Calculated properties

Task: estimate the HISS result for a trigonal CsFeGaF6(11-20) slab [P312] (5.4-Å-thick slab) (remark: doubtful: the result may have an error that comes from the set-up or the analysis).
Answer: largest local spin magnetic moment μ_spin 3.454 Bohr magnetons

Task: estimate the r2SCAN result for monoclinic Ba3IrO6 [C2/m].
Answer: largest local spin magnetic moment μ_spin 1.652 Bohr magnetons